amorphous La2O3, reaction La-O + HCl → La-Cl + H-O of one molecule with one La-O bond, at one 2.33 Å bond picked for a low transition state, with the attacked La bonded to 5 O, and the leaving O to 3 La at angles of 104° and 141° to the bond, in the product / r2SCAN+rVV10 (remark: a learned potential made the glass; other bonds change too; the molecule falls apart with no barrier; the attacked bond doesn't fully break) / net Bader charge of the lanthanum atom under attack 2.08 e / atoms-in-molecules (AIM) net charge of the leaving oxygen -1.34 e / net Bader charge on the reacting molecule's Cl -0.80 e / transferred-H Bader charge 0.57 e